DFT results

Compound & Symmetry & Functional & Magnitude of the longitudinal piezoelectric coefficient d33 along c [pC/N] \\
\hline
monoclinic LuIn4P5S20 & C2, #5 & r2SCAN+rVV10, for one domain at 0 K & 0.0 \\
triclinic Li3BiBrCl5 & P1, #1 & PBEsol, for one domain at 0 K & 2.8 \\